Computed values

According to r²SCAN, BaSrTi2O6 [I4mm] has a density ρ of 5.55 g/cm³, a ΔE vs. competing phases of 10 meV per atom and an atomisation energy per atom of 6.45 eV/atom.
At the PBEsol level, Ti2Nb3S4 [C2/m] shows a density ρ of 5.64 g/cm³, a ΔE vs. competing phases of 45 meV per atom and a N(EF) of 0.46 per eV per atom.
At the r²SCAN level, Hf5Ge3 [P63/mcm] shows a density ρ of 12.15 g/cm³, a ΔE vs. competing phases of 8 meV per atom, an atomisation energy per atom of 6.17 eV/atom and a N(EF) of 0.37 per eV per atom.
At the r²SCAN level, PtB [P63/mmc] shows a density ρ of 15.54 g/cm³, an atomisation energy per atom of 5.84 eV/atom and a N(EF) of 0.425 per eV per atom. In the lab, it shows a density of 17.25 g/cm³ (hexagonal, theoretical density from lattice).
According to r²SCAN, Ba3Ho2O5Cl2 [I4/mmm] has a density ρ of 6.15 g/cm³ and a ΔE vs. competing phases of -3 meV per atom.
According to r2SCAN+rVV10, Ra5Sb4Te3 [C2/m] has a density ρ of 6.27 g/cm³, a ΔE vs. competing phases of 57 meV per atom, an atomisation energy per atom of 3.60 eV/atom and a N(EF) of 0.14 per eV per atom.
According to r²SCAN, Zr5Pt2In4 [Pbam] has a density ρ of 9.43 g/cm³, a ΔE vs. competing phases of 23 meV per atom, an atomisation energy per atom of 5.19 eV/atom and a N(EF) of 0.56 per eV per atom.
At the r²SCAN level, ScCoRhGa [F-43m] shows a density ρ of 8.12 g/cm³, a ΔE vs. competing phases of 47 meV per atom, an atomisation energy per atom of 4.93 eV/atom and a N(EF) of 0.25 per eV per atom.